Formula & Symmetry & Functional & Remark & Average band velocity magnitude at E$_F$ [10⁵ m/s] \\
\hline
HfPdGa & No. 187 & SG4 & doubtful & 4.648 \\